Calculated properties

PBE+D3(BJ) run on PbMnCl2I2 in P2/m, monoclinic finished: magnetization M = 0.83 μB per atom
DFT-PBE run on RhCo in R-3m, rhombohedral, (10-10) face, thickness t = 3.8 Å finished: magnetization M = 1.38 μB per atom
RPBE run on FeAl (iron monoaluminide), film, in (110) orientation,, approx. thickness 8 Å, Ti instead of the outermost Al finished: magnetization M = 0.34 μB per atom
DFT-PBEsol run on Rb2LiFeF6 in P-3m1, trigonal, (11-20) face, thickness t = 6.1 Å finished: magnetization M = 0.50 μB per atom
DFT (r2SCAN) run on RuCoGeSi in P21, monoclinic, (100) face, thickness t = 4.6 Å finished: magnetization M = 0.30 μB per atom
DFT-PBE run on corundum divanadium trioxide in R-3c, rhombohedral finished: magnetization M = 0.45 μB per atom
DFT (r2SCAN) run on D022 vanadium trialuminide, (100) face, thickness t = 5.7 Å finished: magnetization M = 0.22 μB per atom
DFT (LDA) run on CoAg, film, in (11-20) orientation,, slab thickness ca. 8 Å, Miller indices {110} in the underlying cubic lattice, Ru substitution at the outermost Ag positions finished: magnetization M = 1.25 μB per atom
DFT-PBEsol run on CoPtNi in P3m1, trigonal, (11-20) face, thickness t = 6.6 Å finished: magnetization M = 1.01 μB per atom
DFT-PBEsol run on FeCoPt2 in Pmmm, orthorhombic, (110) face, thickness t = 4.3 Å finished: magnetization M = 1.50 μB per atom
DFT-PBEsol run on Fe2Sc3InS8 in R-3m finished: magnetization M = 0.57 μB per atom
DFT-PBEsol run on CoCu3 in R-3m, rhombohedral finished: magnetization M = 0.38 μB per atom
DFT-PBEsol run on CoCuAl in F-43m, cubic finished: magnetization M = 0.00 μB per atom
hybrid DFT (HSE06) run on V2Te3 in R-3, rhombohedral finished: magnetization M = 0.84 μB per atom
hybrid DFT (HSE06) run on Fe2TaVO8 in Amm2, orthorhombic finished: magnetization M = 0.83 μB per atom
DFT (LDA) run on Mn2NiAu in P4/mmm, tetragonal finished: magnetization M = 1.99 μB per atom